Computed values

compound  space group  functional  result
C₁₀H₈BrS₈  C2/c  r²SCAN+rVV10  mean atoms-in-molecules (AIM) charge on C -0.24 e; mean atoms-in-molecules (AIM) charge on H 0.10 e; mean atoms-in-molecules (AIM) charge on S 0.29 e; mean atoms-in-molecules (AIM) charge on Br -0.74 e
Be₂SrK₂Cl₈  R3̄m  DFT-r2SCAN  mean atoms-in-molecules (AIM) charge on K 0.88 e; mean atoms-in-molecules (AIM) charge on Sr 1.71 e; mean atoms-in-molecules (AIM) charge on Be 1.72 e; mean atoms-in-molecules (AIM) charge on Cl -0.86 e